Q: What does r2SCAN give for Sr2Ag3In4Ga [No. 115]?
A: The interband imaginary permittivity ε″ at 0.5 eV is 96, the interband imaginary permittivity ε″ at 0.75 eV is 43, the interband imaginary permittivity ε″ at 1 eV is 21, the interband imaginary permittivity ε″ at 1.25 eV is 20, the interband imaginary permittivity ε″ at 1.5 eV is 21 and the interband imaginary permittivity ε″ at 2 eV is 13.

Task: estimate the r2SCAN result for LaTi2Ni2 [No. 139].
Answer: CIELAB lightness L* 78, a* 2, CIELAB b* 3 and C*ab 3